DFT results

BuPO3H2 adsorbed on hydroxylated monoclinic HfO2(-111), with 2.3 terminal OH and 2.3 bridging OH per nm², intact molecule, surface coverage 0.76 nm^-2
functional: rev-vdW-DF2//r²SCAN+rVV10
remark: not checked against measurements; at best metastable, as a reacted form is lower in r2SCAN+rVV10
adsorption energy (negative if bound): -2.35 eV

amorphous In-Zn-O with In:Zn = 2:1, O atom (bonded to 2 In and 2 Zn; 3.78 Å from the defect) at interstitial H (charge -1; as a hydroxyl; nearest metals Zn at 2.2 Å, In at 2.6 Å, Zn at 2.9 Å, In at 3.1 Å and In at 3.1 Å)
functional: HSE06 on r²SCAN geometries
remark: such values missed their lab check; a learned potential made the glass; the structure isn't a minimum in HSE06; it may ionize in a larger cell; metals trap two of the electrons, and in HSE06 such forms are almost never as stable as charge +1; includes a lasting rearrangement of the glass
electric quadrupole coupling constant C_Q of the O-17 nucleus: -3.37 MHz

Mo(PF$_{3}$)$_{6}$/H$_{2}$ process for Mo, Mo(PF$_{3}$)$_{6}$(g) + 6 H$_{2}$(g) → Mo(s) + 4 PF$_{3}$(g) + 2 PH$_{3}$(g) + 6 HF(g)
functional: RPBE//rev-vdW-DF2
remark: this method missed its lab check, putting depositions too far uphill
reaction energy without zero-point or thermal corrections: 3.88 eV
free energy change of the reaction at 200 °C, 1 bar of each gas: -0.52 eV
free energy change of the reaction at 300 °C, 1 bar of each gas: -1.45 eV
free energy change of the reaction at 400 °C, 1 bar of each gas: -2.36 eV

layered Ruddlesden-Popper perovskite Ba$_{2}$ZrO$_{4}$, at equilibrium lattice parameters
functional: HSE06 on r²SCAN+rVV10 geometries
remark: not checked against measurements
energy relative to 1 perovskite BaZrO3 + 1 rock-salt BaO: -175.0 meV per formula unit

ZrMoGe [Pnma], r²SCAN geometry, b < a < c setting
functional: HSE06 + Boltzmann transport with a constant mean free path
remark: not checked against measurements
transverse ordinary magnetoresistance Δρ/ρ$_{0}$ (three-axis mean, B × mean free path = 100 T·nm): 3.2 %
transverse ordinary magnetoresistance Δρ/ρ$_{0}$ (three-axis mean, B × mean free path = 1000 T·nm): 84 %
orbital magnetoresistance with field parallel to current (average of three axes, B times mean free path = 100 T nm): 1.3 %
orbital magnetoresistance with field parallel to current (average of three axes, B times mean free path = 1000 T nm): 27 %

β-Si3N4 [P63/m], interstitial C, net spin 0 μB at charge +2 and 1 μB at charge +1
functional: DD-r²SCAN
remark: such barriers missed their lab check, and real ones can be far lower
classical hole-capture energy barrier from the crossing of the configuration-coordinate curves, initial charge +1: 0.04 eV
Marcus hole-capture barrier, q = +1: 0.00 eV

splitting of chemisorbed CH$_{3}$NH into adsorbed CH$_{3}$N and a hydrogen adatom on Si-terminated Mo$_{3}$Si(110)
functional: harmonic transition-state theory on RPBE//rev-vdW-DF2
log10(k$_{1}$/s⁻¹), forward step, T = 200 °C: -0.4
log10(k$_{1}$/s⁻¹), forward step, T = 300 °C: 2.0
log10(k$_{1}$/s⁻¹), forward step, T = 400 °C: 3.7
common logarithm of the rate constant of the back reaction in s⁻¹ per site, at 300 °C and unit coverages: 5.3

AlN(0001), with NH2 on three in four of the top Al atoms and NH3 on the rest, surface N atom (bonded to 2 H and Al, and to Al of the adsorbate; donating an H bond to N; level with the adsorbate-free surface's top heavy atom; one of 3 alike) beside intact adsorbed AlCl3, coverage 1.00 per nm²
functional: r²SCAN ΔSCF on r²SCAN+rVV10 geometries
remark: its lab check passed, but had no case like this; the slab has an unscreened polarization field
final-state contribution to the N 1s core-level shift relative to the substrate peak: 0.97 eV